formula & space group & functional & remark & result \\
\hline
trigonal HfYSbO$_6$ & P312 & TASK & doubtful & m$_h$* (harmonic average over directions) 3.180 m0 \\
tetragonal PbZrBa$_2$O$_6$ & I4/m & r2SCAN-L & doubtful & m$_h$* (harmonic average over directions) 2.723 m0 \\
Mg4AsPN6 & Cm & MS-B86bl & - & m$_h$* (harmonic average over directions) 1.355 m0; E$_{mix}$ (ref. Mg$_2$PN$_3$ and Mg$_2$AsN$_3$, both Cmc21) 7.111 meV/atom \\
orthorhombic CdRb$_2$FCl$_3$ & Immm & HSE06 & doubtful & m$_h$* (harmonic average over directions) 1.663 m0 \\
orthorhombic Sr$_4$SSe$_3$ & Cmmm & r²SCAN & - & m$_h$* (harmonic average over directions) 0.493 m0 \\
rhombohedral TiAsPS$_6$ & R3 & rVV10 & - & m$_h$* (harmonic average over directions) 1.341 m0; Hill shear modulus 13.91 GPa; polycrystalline Young's modulus (Hill) 34.41 GPa; second-order elastic constant C$_{11}$ 61.94 GPa; second-order elastic constant C$_{12}$ 19.83 GPa; second-order elastic constant C$_{13}$ 3.83 GPa \\
trigonal VMgCaI$_6$ & P312 & vdW-DF2 & doubtful & m$_h$* (harmonic average over directions) 3.420 m0 \\
orthorhombic Ga$_2$Ca$_2$O$_5$ & Fmmm & PBEsol & doubtful & m$_h$* (harmonic average over directions) 1.386 m0 \\
AlInSi2O7 & C2 & r2SCAN-L & - & m$_h$* (harmonic average over directions) 2.420 m0; E$_{mix}$ (ref. In$_2$Si$_2$O$_7$ and Al$_2$Si$_2$O$_7$, both C2/m) -8.657 meV/atom \\
orthorhombic Bi$_2$ZnCaBa & Cmc2$_1$ & AK13 & - & m$_h$* (harmonic average over directions) 0.332 m0 \\
orthorhombic GaB$_3$N$_2$P$_2$ & Imm2 & vdW-DF-cx & doubtful & m$_h$* (harmonic average over directions) 1.407 m0 \\
monoclinic IrLiRb$_2$I$_4$Br$_2$ & C2/m & LDA & - & m$_h$* (harmonic average over directions) 1.839 m0 \\